DFT results

## monoclinic Ga$_{2}$O$_{3}$, biaxially strained by -3% in the (001) plane
HSE06 results
theoretical smallest direct gap: 4.458 eV
experiment: unstrained Ga2O3 (β, monoclinic, C2/m): smallest direct gap 4.76 eV